Calculations on FeCo3Ni4(11-20) (R3m, rhombohedral) (4.9 Å thick film) with GGA-PBEsol yield a net spin moment of 1.38 μ_B/atom. Calculations on Co2Ag(10-11) (P-3m1, trigonal) (8.9 Å thick film) with GGA-PBEsol yield a net spin moment of 1.11 μ_B/atom. With EV93, we obtain for a thin (001)-oriented layer of Ni2PtF8 (approximately 8 Å thick, indexed in the unit cell of the ordered structure) (remark: not the ground state) a net spin moment of 0.36 μ_B/atom. With v2-sregTM, we obtain for half-Heusler HoNiBi(110) (4.5 Å thick film) a net spin moment of 1.31 μ_B/atom. With GGA-PBEsol, we obtain for the (110) surface of Ta2VFe (P4/mmm) (6.5 Å film) a net spin moment of 0.31 μ_B/atom. Calculations on FeSn4(101) (P4/mcc, tetragonal) (4.2 Å thick film) with r²SCAN yield a net spin moment of 0.40 μ_B/atom. Calculations on Ti5WMn4(110) (P4/mmm, tetragonal) (8.4 Å thick film) with GGA-PBEsol yield a net spin moment of 0.30 μ_B/atom. Calculations on a thin (0001)-oriented layer of Mn2Bi3 (about 9 Å thick, with chromium in place of the outermost manganese) with r²SCAN yield a net spin moment of 1.44 μ_B/atom.